DFT results

PET-MAD-S 1.6 (machine-learned potential) gives BeGeAs$_2$ in #122 an elastic stiffness constant C$_{44}$ of 63.52 GPa, a Poisson's ratio from the Hill-averaged bulk and shear moduli of 0.206, a longitudinal wave speed c$_L$ in a polycrystal of 5.352 km/s, a transverse sound velocity v$_t$ of the polycrystalline aggregate of 3.256 km/s and a θ$_D$ from the mean sound velocity of 395.1 K.
PET-MAD-S 1.6 (machine-learned potential) predicts that ordered Ba$_{0.75}$Sr$_{0.25}$Si$_2$ in #164 has an elastic stiffness constant C$_{44}$ of 46.38 GPa, an ω$_{max}$(Γ) of the simulation cell of 408.2 cm⁻¹, a formation energy referenced to the P$\bar{3}$m1 phases of BaSi$_2$ and SrSi$_2$ of 4.338 meV per atom, a Poisson's ratio from the Hill-averaged bulk and shear moduli of 0.241, a longitudinal wave speed c$_L$ in a polycrystal of 4.817 km/s and a transverse sound velocity v$_t$ of the polycrystalline aggregate of 2.815 km/s.